Within HSE06-D3(BJ) on r²SCAN+rVV10 geometries, one H2O molecule on free-standing graphene with a six-atom hole (one ring) (in its physisorption well) (remark: the molecule can also react with the sheet) is found to have a magnitude of the largest atomic moment opposing the main one, in its PAW sphere of 0.58 μB and a m_max in the PAW sphere of 0.58 μB.